orthorhombic Sr2PdZn3 in Fmmm / r²SCAN / imaginary dielectric function ε_2 (interband only) at 0.5 eV 96 / imaginary dielectric function ε_2 (interband only) at 0.75 eV 32 / imaginary dielectric function ε_2 (interband only) at 1 eV 14 / imaginary dielectric function ε_2 (interband only) at 1.25 eV 17 / imaginary dielectric function ε_2 (interband only) at 1.5 eV 21 / imaginary dielectric function ε_2 (interband only) at 2 eV 8.2
orthorhombic La2Mg4PtCu in Amm2 / r²SCAN / atomic volume 23.4 Å³/atom
CaFeF4 in C2/c / r2SCAN+U / m_e* (DOS) 2.5 m_0 / N_c at room temperature 1e+20 cm⁻³ / gap to the next-higher conduction band in the same spin channel 0.08 eV / spin splitting between the conduction band edges 0.13 eV / effective mass of holes 45 m_0 / valence-band density-of-states effective mass 20 m_0
trigonal Cs3Na2HgF9 in P-3m1 / r²SCAN / N_5d(E_F) of Hg in states/(eV·Hg atom) 1.22 / N_2p(E_F) of F in states/(eV·F atom) 0.86
triclinic K2Mg(H2P2O7)2·2H2O in P-1 / r2SCAN+SOC / SOC-induced valence-band spin splitting 0.00 meV / linear spin-splitting coefficient for holes 0.00 eV Å / conduction-band spin splitting 0.00 meV / k-linear conduction-band spin-splitting coefficient 0.00 eV Å
tetragonal Hf4TaN4 in I4/m / r²SCAN / stiffness matrix element C16 4.6 GPa
hexagonal DyHCl2 in P63/mmc / r2SCAN+rVV10 / NN Dy–H separation 2.14 Å / NN Dy–Cl separation 2.77 Å
Nb3MoTe8 in Pm / r2SCAN+rVV10 / mean Bader basin volume V_Bader of Nb 15.7 Å³ / mean Bader basin volume V_Bader of Mo 16.8 Å³ / mean Bader basin volume V_Bader of Te 32.3 Å³
orthorhombic MgAu3Zn4 in Immm / r²SCAN (remark: metallic, and in good metals electrons carry most of the heat) / Pugh's ratio B/G 4.63 / longitudinal sound velocity v_L 3.44 km s⁻¹ / transverse sound velocity 1.41 km s⁻¹ / mean acoustic wave velocity 1.59 km s⁻¹ / T_Debye 189 K / amorphous limit of the lattice thermal conductivity 0.55 W m⁻¹ K⁻¹
tetragonal Sc3NiAl2 in P4/mmm / r²SCAN / V_zz(Ni) -0.32 ×10²¹ V/m² / (V_xx − V_yy)/V_zz at the Ni site 0.00 / size of the Ni NMR quadrupolar coupling C_Q 1.27 MHz / highest nuclear quadrupole resonance frequency of nickel 0.635 MHz / V_zz(Al) -0.47 ×10²¹ V/m² / (V_xx − V_yy)/V_zz at the Al site 0.00
triclinic RbPdHCl6 in P-1 / r2SCAN+rVV10 / ΔH_f -0.99 eV/atom
tetragonal Hf2NbTe2 in I4/mmm / r2SCAN+rVV10 / real dielectric function ε_1(633 nm) 11 / imaginary part of the dielectric function at 633 nm 11
monoclinic CsTiVBr6 in C2 / r2SCAN+U+rVV10 shifted to the HSE06 gap / n_∞ 1.81 / high-frequency relative permittivity 3.28 / 589 nm refractive index 1.90 / Δn(λ → ∞) 0.039 / birefringence at a wavelength of 589 nm 0.109 / direct absorption onset at α = 1 μm⁻¹ 2.32 eV
tetragonal YSnBi2 in P4/mmm / r2SCAN+rVV10 / total DOS at the Fermi energy calculated with SOC 0.48 per eV per atom
monoclinic Sr3Ti2MoO9 in C2/m / r2SCAN+U / effective mass of electrons 0.65 m_0
monoclinic Cu3Zn(P2O7)2 in P21/c / r2SCAN+U / magnetic moment per atom 0.00 μB/atom
triclinic NbV3(PO4)6 in P1 / r2SCAN+U / ΔH_f -2.51 eV/atom
monoclinic CaLa4Ru in P21/m / r²SCAN / bulk modulus (K) 19.0 GPa
Na3LiTeO5 in P-1 / r²SCAN / mean Bader basin volume V_Bader of Na 8.1 Å³ / mean Bader basin volume V_Bader of Li 3.2 Å³ / mean Bader basin volume V_Bader of Te 8.8 Å³ / mean Bader basin volume V_Bader of O 16.1 Å³
tetragonal V2MnRh in P4/mmm / r²SCAN / magnetic moment per atom 0.30 μB/atom
LiUO2(BO3) in P21/c / r²SCAN / m_e* (DOS) 22 m_0 / N_c at room temperature 2.6e+21 cm⁻³ / energy difference between the first and second conduction bands 0.00 eV / effective mass of holes 1.3 m_0 / valence-band density-of-states effective mass 3.9 m_0 / N_v at room temperature 2e+20 cm⁻³
hexagonal VCrIr6 in P-6m2 / r²SCAN / Weiss temperature θ_W 224 K
K2MgNp3O12 in C2/m / r²SCAN / magnetization 0.037 T
hexagonal La2PdGa3 in P63/mmc / r²SCAN / mean Bader basin volume V_Bader of La 22.6 Å³ / mean Bader basin volume V_Bader of Pd 21.6 Å³ / mean Bader basin volume V_Bader of Ga 19.7 Å³
monoclinic La4CoAl in P21/m / r²SCAN / N_5d(E_F) of La in states/(eV·La atom) 0.90 / N_4f(E_F) of La in states/(eV·La atom) 0.098 / N_3d(E_F) of Co in states/(eV·Co atom) 0.56 / N_3p(E_F) of Al in states/(eV·Al atom) 0.62
orthorhombic TaVNiIr in Pmmm / r²SCAN / worst-axis ρ_0λ 12.0 ×10⁻¹⁶ Ω m²
orthorhombic CaInGa6 in Pmm2 / r²SCAN / computed E_gap 0.00 eV
Zn2(BO3)Br in R-3c / HSE / computed lowest direct bandgap 4.77 eV / computed band gap with SOC 4.61 eV / computed lowest direct bandgap including spin-orbit interaction 4.61 eV
tetragonal Ba4Bi3O10 in I4/mmm / r²SCAN / 2p orbital population per O atom (occupied states) 5.1 / band center ε_2p − E_F of occupied O states -3.34 eV
Ta3Mn3C in I41md / r²SCAN / 5d orbital population per Ta atom (occupied states) 4.0 / band center ε_5d − E_F of occupied Ta states -2.60 eV / 3d orbital population per Mn atom (occupied states) 5.7 / band center ε_3d − E_F of occupied Mn states -2.71 eV / 2p orbital population per C atom (occupied states) 3.3 / band center ε_2p − E_F of occupied C states -4.54 eV
orthorhombic KCoF4 in Cmcm / r2SCAN+U / V_zz(K) -1.48 ×10²¹ V/m² / (V_xx − V_yy)/V_zz at the K site 0.76 / size of the K NMR quadrupolar coupling C_Q 2.16 MHz / highest nuclear quadrupole resonance frequency of potassium 1.18 MHz / V_zz(Co) 14.9 ×10²¹ V/m² / (V_xx − V_yy)/V_zz at the Co site 0.02
tetragonal LaMo2Ge2C in P4/mmm / r²SCAN / size of the Mo NMR quadrupolar coupling C_Q 8.37 MHz / highest nuclear quadrupole resonance frequency of molybdenum 2.34 MHz / V_zz(Ge) 5.98 ×10²¹ V/m² / (V_xx − V_yy)/V_zz at the Ge site 0.00 / size of the Ge NMR quadrupolar coupling C_Q 28.4 MHz / highest nuclear quadrupole resonance frequency of germanium 4.73 MHz